Calculations on the surface reaction MoO(N(CH₃)₂)(ads) → Mo(N(CH₃)₂)(ads) + O(ads) on Mo(110) with rev-vdW-DF2 (remark: this method missed its lab check; no saddle, as the path falls straight to the products) yield an activation energy along the proposed path, from the adsorbed reactant of 0.40 eV.
With optB88-vdW//rev-vdW-DF2, we obtain for *CHCCHCCH → *CHCCH + *CHC on the Al-terminated (100) facet of RuAl (remark: the same calculation in rev-vdW-DF2 missed its lab check; no saddle was found on the path) an activation energy along the proposed path, from the adsorbed reactant of 1.73 eV.